Computed values

Na2TeO3 in Pma2, no. 28 (+1.5% strain applied along the [100] axis) was studied in PBEsol, where its hole mass (harmonic mean over directions) equals 1.768 m_e, its energy relative to the unstrained cell equals 0.943 meV/atom and its uniaxial stress, positive in tension equals 1.257 GPa.